DFT results

Within r²SCAN, a single F-for-O substitution in a low-density model of amorphous InGaZnO<sub>4</sub> at 4.75 g/cm³ (at an O site originally bonded to Ga at 1.84 Å, Ga at 2.02 Å, In at 2.25 Å, Zn at 2.35 Å, Fermi level at the conduction band minimum, against ½F2 and ½O2) (remark: a learned potential made the glass; not checked against measurements; one site in one model) is found to have a ΔE<sub>f</sub> (charge +1) of -0.77 eV.